DFT results

| Formula | Method | Shortest I–Mo bond length between adsorbate and surface [Å] | C-H bond length of the adsorbed species [Å] | r(C–C) within the adsorbate [Å] | C-I bond length of the adsorbed species [Å] |
|---|---|---|---|---|---|
| CH3CH2I adsorbed on Mo(110) | rev-vdW-DF2 | 2.81 | 1.10 | 1.50 | 2.30 |